DFT results

At the r2SCAN+rVV10 level, orthorhombic antipolar ZrO₂ (space group No. 61, Pbca) containing yttrium on 6.25% and tantalum on 6.25% of its cation sites (coherent with the (001) plane of the polar phase at +2% biaxial strain, in its own most stable orientation, one SQS supercell (Zr₂₈Y₂Ta₂O₆₄)) shows an O effective coordination number of 3.4 and a mean O bond length of 2.156 Å.
According to DFT-HSE06, Br diffusing interstitially in sapphire (aluminum oxide) (path: the lowest for long-range travel, charge +1) (remark: a rival form or path lies close; not checked against measurements) has a lowest principal value of the elastic dipole difference, saddle point minus orientation-averaged ground state (positive = expansive) of -20.5 eV, an intermediate principal component of the activation elastic dipole, saddle point minus orientation-averaged ground state (positive if it expands the crystal) of -3.3 eV and a max. principal value of the migration dipole tensor, transition state minus orientational average of the ground state (> 0 for expansion) of 17.5 eV.
According to HSE06 on r2SCAN geometries, an O atom (neighbours Zn at 1.95 Å (which has 4 O), In at 2.18 Å (4 O), In at 2.19 Å (6 O), In at 2.23 Å (5 O); 2.85 Å from the defect) at an O vacancy (charge +1; the missing O was bonded to 2 In and 2 Zn; nearest metals Zn at 1.9 Å, In at 2.0 Å, In at 2.5 Å, Zn at 3.0 Å and Ga at 3.4 Å) in amorphous 1:1:2 indium-gallium-zinc oxide (remark: a learned potential made the glass; this form is never the stable one in HSE06) has a s-projected atomic spin population (PAW sphere) of 0.007 electrons and a p component of the local spin magnetization in the PAW sphere of 0.049 electrons.
According to harmonic transition-state theory on rev-vdW-DF2, the reaction ScCp2Cl* → ScCp2* + Cl* on Al/Sc-terminated Al3Sc(111) (remark: this method missed its lab check on barriers) has a decadic logarithm of the forward rate coefficient in s⁻¹ at 200 °C of 10.1, a decadic logarithm of the forward rate coefficient in s⁻¹ at 300 °C of 10.5, a decadic logarithm of the forward rate coefficient in s⁻¹ at 400 °C of 10.8, a log10 of the reverse rate coefficient in s⁻¹ per surface site at 300 °C, for unit coverages of the reacting species of 10.3 and a base-10 logarithm of the reactive sticking coefficient at 300 °C of 0.0.
At the PW6B95-D3(BJ)//ωB97X-D3(BJ) level, the gas-phase reaction Hf(CH3CH2NCH3)4 + SiH3OH → Hf(CH3CH2NCH3)3(OSiH3) + CH3CH2NHCH3 (second reactant: a molecular model of a lone silanol, in its smallest model; surface modeled: silica) (remark: not checked against measurements) shows a ΔH of reaction at 298 K of -103.3 kJ/mol.
According to ωB97X-D3(BJ), gaseous GeCl3(OH)⁻ (doublet, anion of: trichloro(hydroxy)germane) has a shortest distance from the central germanium atom to a ligand chlorine atom of 2.232 Å, a longest Ge–Cl distance from the central atom to a ligand of 2.409 Å, a Ge–O distance of 1.796 Å, a narrowest Cl–Ge–Cl angle of 100 °, a largest Cl–Ge–Cl bond angle of 154 ° and a smallest angle between Ge–Cl and Ge–O bonds at the same Ge atom of 93 °.
At the binary-encounter-Bethe (BEB) theory on Hartree-Fock orbitals with an ωB97M-V threshold level, gaseous Si(vinyl)3 (name: trivinylsilicon) (remark: not checked against measurements) shows a total EI cross section (8 eV) of 0.350 Å², a total EI cross section (10 eV) of 0.798 Å², a total EI cross section (12 eV) of 1.60 Å², a total EI cross section (15 eV) of 3.63 Å², a total EI cross section (20 eV) of 7.33 Å² and a total EI cross section (30 eV) of 12.8 Å².
At the DFT-r2SCAN level, wurtzite Al₀.₇₅Sc₀.₂₅N with 16.7% Ga on the cation sublattice ((0001) film, +2% biaxial strain, Al₂₈Sc₁₂Ga₈N₄₈ SQS cell, homogeneous polarization switching via the h-BN-like structure) (remark: not checked against measurements) shows a transition-state energy for polarization switching, relative to the initial polar state of 215.9 meV per formula unit and an energy difference between the reversed and initial states at fixed dopant positions of 4.5 meV per formula unit.
At the ωB97X-D3(BJ) level, the reactant complex of the gas-phase oxidative addition Ir(EtCp) + HCl → IrH(EtCp)Cl (triplet electronic state) shows a ΔS(298 K, 1 bar) relative to separated reactants of -134.4 J/(mol K), a q_Hirshfeld (first reactant fragment) of -0.21 e and a net spin population on the first reactant fragment of 1.92.
According to r2SCAN with HSE06 band edges, As at the Dy position (As_Dy) in C-type dysprosia (site 8a, first shell 6 × O at 2.28 Å on average, in the dopant's best-case growth limit, with As at 0 eV and Dy at -5.84 eV versus their elemental reference phases) (remark: the guest's 4f shell is frozen; not checked against measurements) has an energy of formation for net charge +2 with the electron chemical potential at the VBM of -3.29 eV, an energy of formation for net charge +1 with the electron chemical potential at the VBM of -0.28 eV, an energy of formation for net charge 0 with the electron chemical potential at the VBM of 1.64 eV, an energy of formation for net charge -1 with the electron chemical potential at the VBM of 6.43 eV, an energy of formation for net charge -2 with the electron chemical potential at the VBM of 10.38 eV and a formation energy (E_F = E_g/2) of 1.64 eV.
According to r2SCAN+rVV10//rev-vdW-DF2, CO₂ adsorbed on the Ni/Si termination of NiSi(111) (remark: the same calculation in rev-vdW-DF2 missed its lab check on binding energies) has a ΔG_ads (harmonic approximation, 200 °C, 10 Pa) of 0.09 eV, a ΔG_ads (harmonic approximation, 300 °C, 10 Pa) of 0.33 eV and a ΔG_ads (harmonic approximation, 400 °C, 10 Pa) of 0.57 eV.
According to ωB97X-D3(BJ), gaseous GaBr3(py)⁺ (doublet, cation of: tribromo(pyridine)gallium) has a zero-point energy of 2.592 eV.
According to CCSD(T)//PBE0-D3(BJ), the gas-phase reaction ReO3(OtBu) → ReO3 + OtBu (remark: not checked against measurements) has a DH_298 (bond dissociation enthalpy) of 422.7 kJ/mol.
At the DFT-r2SCAN level, the bound H–vacancy pair, with the vacancy on the Ti site, in titanium disilicide in Fddd (remark: not checked against measurements) shows a base-10 logarithm of the number of vacancies per host atom needed to bind half of the hydrogen atoms at 100 °C of -4.4, a base-10 logarithm of the number of vacancies per host atom needed to bind half of the hydrogen atoms at 400 °C of -2.7 and a base-10 logarithm of the number of vacancies per host atom needed to bind half of the hydrogen atoms at 800 °C of -1.9.
At the RPBE on rescaled r2SCAN geometries level, brittle cleavage parallel to the (0001) crystallographic plane of ruthenium in P6₃/mmc (bulk interplanar distance at the cut d = 2.13 Å) (remark: not checked against measurements) shows a relaxed work of separation W_sep in the 1×1 surface cell (both surfaces combined) of 4.84 J m⁻², an unrelaxed work of separation (both surfaces combined) of 4.99 J m⁻² and an ideal cleavage strength (rigid separation, estimated at the opening where the r2SCAN stress peaks) of 34.9 GPa.
According to DFT-r2SCAN, a Zn atom (bonded to 4 O; 3.16 Å from the defect) at interstitial H (charge +1; as a hydroxyl; nearest metals In at 2.5 Å, In at 2.7 Å, In at 2.7 Å, Zn at 2.8 Å and Zn at 2.9 Å) in amorphous In-Zn oxide (In:Zn = 1:1) (remark: not checked against measurements; a learned potential made the glass; includes a lasting rearrangement of the glass; without the cell's charged background, about 0.2 eV higher per unit of positive charge; with the core hole its sign may differ) has an initial-state Zn 1s binding energy relative to the average for zinc in the defect-free film of -0.41 eV and a Zn 1s binding energy shift without final-state effects, relative to the same atom in the absence of the defect of -0.26 eV.
At the rev-vdW-DF2 level, an adatom of Se on the Se face on free-standing monolayer WSSe (Janus 2H) shows a most stable charge state for E_F at midgap of 0.00 e.
At the rev-vdW-DF2 level, the reaction CH2N* → HCN* + H* on Hf/N-terminated HfN(100) (remark: not checked against measurements; the program warned about an electronic state) shows a reaction energy for separately adsorbed reactants and products of -0.11 eV.
At the HSE06 on r2SCAN geometries level, an In atom (neighbours O at 2.02, 2.04, 2.10, 2.17 and 2.39 Å; nearest metal Zn at 2.95 Å; 4.6 Å from the defect) at interstitial H (charge 0; as H on metal; nearest metals In at 1.8 Å, Ga at 3.0 Å, Ga at 3.6 Å, Zn at 3.6 Å and Zn at 4.3 Å) in low-density amorphous InGaZnO₄ (4.75 g/cm³) (remark: a learned potential made the glass; the structure isn't a minimum in HSE06; this form is never the stable one in HSE06) shows a s-projected atomic spin population (PAW sphere) of -0.003 electrons, a p component of the local spin magnetization in the PAW sphere of 0.002 electrons and a d-orbital spin population in the atom's PAW sphere of 0.003 electrons.
At the transition-state theory with Eckart tunneling on r2SCAN-D4//ωB97X-D3(BJ) level, the gas-phase reaction SiCl(CH3)3 + cyclo[OSiH2OSiH2OSiH2] → Si(CH3)3(OSiH2OSiH2OSiH2Cl) (second reactant: a molecular model of a siloxane ring of three Si; surface modeled: silica) (remark: not checked against measurements; part of the path wasn't followed, so the barrier may be higher) shows a log10 k_HPL at 100 °C (k in cm³/molecule/s) of -36.0, a log10 k_HPL at 200 °C (k in cm³/molecule/s) of -31.6, a log10 k_HPL at 300 °C (k in cm³/molecule/s) of -28.7 and a log10 k_HPL at 400 °C (k in cm³/molecule/s) of -26.6.
According to r2SCAN+rVV10, antipolar orthorhombic (Pbca) Hf0.5Zr0.5O2 with Mn on 3.12% of the cation sites and compensating vacancies on 1.56% of the O sites (stress-free, one quasi-random Zr16Hf15MnO63 cell) has a mean net Bader charge of Mn of 1.51 e, a mean net Bader charge of Hf of 2.73 e, a mean net Bader charge of Zr of 2.69 e and a mean net Bader charge of O of -1.36 e.
At the LAK on r2SCAN geometries level, an O atom (bonded to 1 In, 2 Ga and 1 Zn; 2.83 Å from the defect) at an O vacancy holding one H (charge +1; as H on metal; the missing O was bonded to 3 Ga and 1 Zn; nearest metals Ga at 1.8 Å, Ga at 2.2 Å, Ga at 2.3 Å, Zn at 2.3 Å and Ga at 2.9 Å) in amorphous 1:3:2 indium-gallium-zinc oxide (remark: such values missed their lab check; a learned potential made the glass) shows an electric quadrupole coupling constant C_Q of the O-17 nucleus of -2.04 MHz.
At the DFT-HSE06 level, nitrogen incorporated in place of oxygen in an amorphous In-Zn-O network (In-to-Zn ratio of 5 to 1) (at the position of a host O atom formerly bound to In (2.06 Å), In (2.13 Å) and In (2.24 Å)) (remark: a learned potential made the glass; not checked against measurements, and a related check on crystals missed; one site in one model) shows a reaction energy for filling the oxygen vacancy with ½N₂ (charge state 0 → -1, Fermi level at the CBM, negative if favorable) of 1.47 eV.
At the PBEsol on HSE06 geometries level, the F–N complex (Fᵢ–N_O) in c-indium(III) oxide (charge -1, spin 1/2, about C1 symmetry, nucleus: In with 5 O at 2.12 to 2.27 Å and 1 F at 2.22 Å, 2.57 Å from the atom with the most spin) (remark: a lower, rearranged state exists) shows an indium-115 quadrupole coupling constant eQV_zz/h of -125 MHz and a local spin population from Voronoi analysis of 0.015 electrons.
At the detailed balance with unit sticking on rev-vdW-DF2 level, Al(CH₃)Cl₂ adsorbed on the (100) facet of RuAl with Al as the terminating layer (remark: this method missed its lab check on binding energies) shows a log10 k_des (s⁻¹) at 200 °C of -4.9, a log10 k_des (s⁻¹) at 300 °C of -1.0 and a log10 k_des (s⁻¹) at 400 °C of 1.8.
According to DD-PBE0 on HSE06 geometries, a Zr interstitial (Zrᵢ) in m-zirconium dioxide (charge +3, spin 1/2, about C1 symmetry, nucleus: O with 4 Zr at 2.07 to 2.30 Å, 4.02 Å from the atom with the most spin) has a ¹⁷O hyperfine coupling (A_xx + A_yy + A_zz)/3 of -0.59 MHz, an anisotropic ¹⁷O hyperfine coupling constant b (A∥ = a + 2b) of -2.23 MHz, a ¹⁷O quadrupole coupling constant of 0.75 MHz and a local spin population from Voronoi analysis of 0.017 electrons.
At the LDA on PBEsol geometries level, atomic site-swapping disorder in pentatungsten trisilicide in I4/mcm (degree of long-range order η = 0.76, 1 for perfect order, 0 for a random alloy) shows a density of states at the Fermi level of 0.54 states/(eV atom) and a total energy per atom referenced to the perfect lattice of 0.140 eV atom⁻¹.
According to r2SCAN+rVV10 on rescaled r2SCAN geometries, interstitial O in Cu in Fm-3m (most stable site, O next to 6 Cu, O taken from O2 gas) (remark: the same calculation in r2SCAN missed its lab check on heats of solution) has a solution energy E_sol excluding zero-point energy of 0.05 eV and a ΔE_sol (with r2SCAN ZPE correction) of 0.07 eV.
According to RPBE on r2SCAN+rVV10 geometries, a short-circuited W(110)/Hf₀.₅Zr₀.₅O₂(001)/W(110) capacitor with a polar Pca2_1 film (thickness 10 cation planes, chemically ordered alloy, bcc-W strained in plane to the ferroelectric, atomically sharp interfaces, monodomain, polarization with respect to the cubic fluorite phase) (remark: the same calculation in HSE06 missed its lab check) has an n-type Schottky barrier with polarisation pointing away from the interface of 1.37 eV, an electron barrier height for polarization directed toward the interface of 1.71 eV, a Schottky barrier for holes Φ_Bp (P away from the contact) of 2.79 eV and a p-type SBH (polarization into the interface) of 2.45 eV.
At the r2SCAN-D4//ωB97X-D3(BJ) level, the gas-phase dissociative electron attachment e⁻ + AsH2(NHMe) → AsH(NHMe) + H⁻ (remark: not checked against measurements) shows a 0 K thermochemical threshold energy of 2.11 eV.
According to LC-ωPBE-D3(BJ)/SMD//B3LYP-D4, the aqueous cleavage of the Si-O bond of Si(OPO(OH)2)(OSiH3)2-OSiH3 (a cluster model of SiO2) by H3PO4 (3 additional explicit water molecules, 1 M etchant, associative pathway, not the lowest path found) (remark: this method missed its lab check) has a ΔG‡ at 25 °C (maximum rise in G from the reactants or any prior minimum) of 43.4 kJ/mol.
According to r2SCAN+rVV10, a wurtzite AlN(0001) capacitor with short-circuited Al(111) electrodes (8 cation layers, mismatch taken up by straining the fcc Al, abrupt interfaces, no domain walls, layers counted from the electrode the polarization points away from) (remark: not checked against measurements; an electrode reconstructed) has a mean QTAIM charge of the cations in cation plane 1 of 2.40 e, a mean QTAIM charge of the cations in cation plane 2 of 2.40 e, a mean QTAIM charge of the cations in cation plane 3 of 2.40 e, a mean QTAIM charge of the cations in cation plane 4 of 2.40 e, a mean QTAIM charge of the cations in cation plane 5 of 2.40 e and a mean QTAIM charge of the cations in cation plane 6 of 2.40 e.